DFT results

clean (0001) surface of ruthenium, reaction HfCp(NMe2)3 → C11H22HfN3* + H* (by C-H scission; HfCp(NMe2)3 = (cyclopentadienyl)tris(dimethylamido)hafnium) at a full inhibitor layer of butanal (bound by butanal → C4H7O* + ½ H2; 3.8 per nm²), less one molecule per cell,, 1.57 nm² supercell | r²SCAN+rVV10 (remark: not checked against measurements) | ETS relative to the separated reactants -0.51 eV | reaction barrier from the adsorbed state 0.45 eV | transition-state energy difference between the inhibited and uninhibited surfaces (inhibited − uninhibited, each at its best site) 2.55 eV | reaction energy from the separated reactants to the adsorbed products -1.11 eV